{"compound": "LiNbO3-type MgTiO3", "space_group": "R3c, rhombohedral", "system": "hydrogen-on-oxygen substitution (H_O), site fraction 1/24", "method": "PBEsol", "substitutional energy [eV]": 5.04}
{"compound": "orthorhombic RuNi3Si8", "space_group": "Fmmm, orthorhombic", "system": "indium-on-silicon substitution (In_Si), site fraction 1/16", "method": "rMS-RPBEl", "remark": "doubtful: it includes the strain energy of another functional's geometry", "substitutional energy [eV]": 1.29}
{"compound": "hexagonal TiCoSi", "space_group": "P-62m, hexagonal", "system": "cadmium-on-cobalt substitution (Cd_Co), site fraction 1/9", "method": "PBEsol", "substitutional energy [eV]": 2.26}
{"compound": "hexagonal CaAu2In", "space_group": "P63/mmc, hexagonal", "system": "gallium-on-indium substitution (Ga_In), site fraction 1/8", "method": "r²SCAN", "substitutional energy [eV]": 0.22}